Computed values

| formula | symmetry | method | result |
|---|---|---|---|
| UOs₂Si₂ | I4/mmm, No. 139 | DFT (r2SCAN) | electrons per atom (filled shells, U 6d) 2.8; band centre from the Fermi level (filled shells, U 6d) -3.33 eV; electrons per atom (filled shells, U 5f) 2.9; band centre from the Fermi level (filled shells, U 5f) -0.93 eV; electrons per atom (filled shells, Os 5d) 7.1; band centre from the Fermi level (filled shells, Os 5d) -2.95 eV |
| Pb₂ZrF₈ | Pnma, No. 62 | hybrid DFT (HSE06) | theoretical least direct gap 6.99 eV; theoretical band gap with spin-orbit coupling 6.36 eV; theoretical least direct gap with spin-orbit coupling 6.36 eV |
| Th(NO3)2(OH)2·2H2O | C2/c | GW (G0W0@r²SCAN) | theoretical band gap 7.38 eV |
| Sr2FeWO6 | P-1 | r²SCAN+U | mean Bader charge (Sr) 1.64 e; mean Bader charge (Fe) 1.52 e; mean Bader charge (W) 3.16 e; mean Bader charge (O) -1.33 e |
| Sr₃Ni₂ | Cmmm, No. 65 | DFT (r2SCAN) | width of hyperbolic range 0.00 eV; mean interband ε2 from 800 to 2500 nm 25 |
| Hf2TiZn6 | P6/mmm | DFT (r2SCAN) | quadrupole coupling size (Ti) 31.3 MHz; highest NQR line (Ti) 6.71 MHz; field gradient Vzz (Zn) 5.36 ×10²¹ V/m²; field gradient's asymmetry (Zn) 0.42; quadrupole coupling size (Zn) 15.8 MHz; highest NQR line (Zn) 4.59 MHz |
| Ba₂LaSnSe₅ | Cmc2₁, No. 36 | r²SCAN+rVV10 | plasma frequency 1.88 eV; rms Fermi velocity 8.29 ×10⁵ m/s; resistivity times mean free path 116 ×10⁻¹⁶ Ω m²; lowest plasma frequency 0.05 eV; highest plasma frequency 3.25 eV; resistivity times mean free path along best axis 39.4 ×10⁻¹⁶ Ω m² |
| Na₂YPuO₆ | R3, No. 146 | DFT (r2SCAN) | volume 13.8 Å³ per atom |